First-principles data

formula & space group & system & method & result \\
\hline
TiRhIrCu & F-43m & - & r2SCAN & ⟨V_Bader⟩(Ti) 8.6 Å^3; ⟨V_Bader⟩(Rh) 16.3 Å^3; ⟨V_Bader⟩(Ir) 19.2 Å^3; ⟨V_Bader⟩(Cu) 10.6 Å^3 \\
Mg2SnF6 & P-31m & 119Sn Mössbauer spectrum & r2SCAN & tin isomer shift referenced to SnO2 or CaSnO3 4.66 mm/s; Sn Mössbauer ΔE_Q 0.17 mm/s; EFG V_zz (Sn) -2.05 ×10²¹ V/m²; Sn quadrupolar asymmetry parameter η_Q 0.00 \\
Mn2SiSe4 olivine & - & - & r2SCAN & single-crystal elastic constant C44 24.0 GPa; single-crystal elastic constant C55 22.0 GPa; single-crystal elastic constant C66 23.9 GPa \\
C20H18B2N2O12 & P-1 & - & HSE06 & computed band-gap energy 4.1 eV \\
Rb2Hg3Cl8 & C2/m & - & r2SCAN+rVV10 & splitting of the top two valence bands 0.11 eV \\
Mg2Pd5Pt5 & C2/m & - & r2SCAN & number of electrons in occupied 4d states per Pd atom 9.3; palladium 4d band centre (filled states only, Fermi level at zero) -2.75 eV; number of electrons in occupied 5d states per Pt atom 9.1; platinum 5d band centre (filled states only, Fermi level at zero) -2.98 eV \\
Tl2Cu2SnS4 & Ibam & - & r2SCAN & EFG V_zz (Tl) 7.56 ×10²¹ V/m²; Tl quadrupolar asymmetry parameter η_Q 0.47; EFG V_zz (Cu) -3.49 ×10²¹ V/m²; Cu quadrupolar asymmetry parameter η_Q 0.94; Cu quadrupolar coupling magnitude 18.5 MHz; highest NQR transition frequency for Cu 10.5 MHz \\
BaAu3Sn & P4/nmm & - & r2SCAN & formation energy from the elements -0.6 eV/atom \\
Sc2Mn3Co & C2/m & - & r2SCAN & resistivity × MFP, worst axis 20.5 ×10⁻¹⁶ Ω m²; spin polarization P of the electric current 15 % \\
CoGaAlS4 & P4_122 & - & r2SCAN & Ga–S nearest-neighbor distance 2.30 angstrom; Al–S nearest-neighbor distance 2.39 angstrom; Co–S nearest-neighbor distance 2.43 angstrom \\
CaAgSn2 & Cmcm & - & r2SCAN & Ca 3d projected DOS at the Fermi level (states/eV per Ca atom) 0.25; Ag 4d projected DOS at the Fermi level (states/eV per Ag atom) 0.053; Sn 5s projected DOS at the Fermi level (states/eV per Sn atom) 0.056; Sn 5p projected DOS at the Fermi level (states/eV per Sn atom) 0.34 \\
C7H8O2S2 & P2_1/c & - & r2SCAN+rVV10 & avg. Bader charge (C) -0.04 e; avg. Bader charge (H) 0.08 e; avg. Bader charge (O) -1.35 e; avg. Bader charge (S) 1.19 e \\
Cs4CuGe2O7 & P-1 & - & r2SCAN+U & ⟨V_Bader⟩(Cs) 36.2 Å^3; ⟨V_Bader⟩(Cu) 14.6 Å^3; ⟨V_Bader⟩(Ge) 8.3 Å^3; ⟨V_Bader⟩(O) 17.8 Å^3 \\
Ni3AuSn6 & R-3m & - & r2SCAN & formation energy from the elements -0.2 eV/atom \\
CsZn2TlSb2 & P-3m1 & - & r2SCAN+rVV10 shifted to the HSE06 gap & RI (long-wavelength limit) 3.56; optical permittivity ε_opt 12.6; refractive index n (λ = 589 nm) 5.05; long-wavelength Δn 0.763; double refraction for 589 nm light 1.681; lowest photon energy with direct absorption coefficient α_dir ≥ 1 μm⁻¹ 1.19 eV \\
Ag5AuZn6 & Immm & - & r2SCAN & avg. Bader charge (Ag) -0.27 e; avg. Bader charge (Au) -0.82 e; avg. Bader charge (Zn) 0.36 e \\
Rb2Ti4O9 & C2/m & - & r2SCAN shifted to the HSE06 gap & RI (long-wavelength limit) 2.00; optical permittivity ε_opt 4.01; refractive index n (λ = 589 nm) 2.06; long-wavelength Δn 0.093; double refraction for 589 nm light 0.097; Abbe number (ν_d) 27 \\
CaRuO3 & R-3c & 99Ru Mössbauer spectrum & r2SCAN & δ_IS (Ru, rel. to Ru metal) -0.29 mm/s; Ru quadrupole interaction eQV_zz -0.09 mm/s; EFG V_zz (Ru) -1.18 ×10²¹ V/m²; Ru quadrupolar asymmetry parameter η_Q 0.00 \\
NaSr2AcTe4 & P2/m & - & r2SCAN+rVV10 & centroid of the occupied Te 5p PDOS (E_VBM = 0) -1.37 eV \\
Na3AuH4 & Pmn2_1 & - & r2SCAN shifted to the HSE06 gap & a-axis refractive index at 589 nm 2.10; refractive index n along [010] at λ = 589 nm 2.22; refractive index along the c axis at 589 nm 2.19 \\
Co(IO3)2 & P2_1 & - & r2SCAN & single-crystal elastic constant C46 0.3 GPa \\
Sc2Ag2Ga3 & Cmcm & - & r2SCAN & interband imaginary permittivity ε″ at 0.5 eV 66; interband imaginary permittivity ε″ at 0.75 eV 40; interband imaginary permittivity ε″ at 1 eV 31; interband imaginary permittivity ε″ at 1.25 eV 27; interband imaginary permittivity ε″ at 1.5 eV 22; interband imaginary permittivity ε″ at 2 eV 19 \\
Bi2Se2IBr & P3m1 & - & r2SCAN+rVV10 shifted to the HSE06 gap & index of refraction at 589 nm for light polarized perpendicular to the c-axis 3.63; refractive index along the c axis at 589 nm 3.25 \\
NaZnRhF6 & P-31c & - & r2SCAN shifted to the HSE06 gap & lowest photon energy with direct absorption coefficient α_dir ≥ 1 μm⁻¹ 4.75 eV; computed energy difference ΔE (absorption onset minus band gap) 0.05 eV; lowest photon energy with direct absorption coefficient α_dir ≥ 10 μm⁻¹ 6.92 eV; optical absorption coefficient for vertical transitions at a wavelength of 589 nm 0.00 per μm; ideal solar cell efficiency for a 0.5 μm thick absorber with direct absorption only 0.0 % \\